Computed values

Task: estimate the transition-state theory on rev-vdW-DF2//r²SCAN+rVV10 result for tetrakis(dimethylamido)hafnium adsorbed on ZnO(0001) (wurtzite, hydroxylated, bridging OH 5.6/nm²) (1.08 nm² supercell, gas pressure 10 Pa) (remark: not checked against measurements; includes a rearrangement of the surface; the polar slab has an unscreened field).
Answer: log10 of the equilibrium fractional coverage by the intact molecule, ignoring reactions (250 °C) 0.0